HSE06 run on silicon (Si), nearest-neighbor Ni_i–Bi_Si pair finished: total magnetic moment in charge state +1 = 0 μB, total magnetic moment in charge state 0 = 1 μB
HSE06 run on baddeleyite-type hafnia, nearest-neighbor F_i–Al_Hf pair (remark: Al_Hf–F_i can rearrange into a lower defect) finished: total magnetic moment in charge state -2 = 0 μB
HSE06 run on m-zirconium dioxide, nearest-neighbor Sr_Zr–F_O pair (remark: the host may rearrange around F_O–Sr_Zr(+2)) finished: total magnetic moment in charge state +2 = 1 μB
HSE06 run on 4H-silicon carbide, nearest-neighbor N_i–H_i pair finished: total magnetic moment in charge state +1 = 1 μB, total magnetic moment in charge state 0 = 0 μB